ordered In0.25Ga0.75Se in P3m1, Sn_In, sublattice concentration 1/4 / LAK (remark: doubtful: it includes the strain energy of another functional's geometry) / energy of substitution: 1.72 eV
ThTiB4 in Cmmm, Lu substituting for Th, 1 in 4 / r2SCAN+SOC (remark: doubtful: it includes the strain energy of another functional's geometry) / energy of substitution: 0.11 eV